Calculated properties

formula, system, theory, remark, force constant k of the Ga–As stretch (4 nearest As atoms) [eV/Å²]
indium monoarsenide, "In-site Ga (GaIn), uncharged", r2SCAN, the host's gap nearly or wholly closes in this functional, 4.5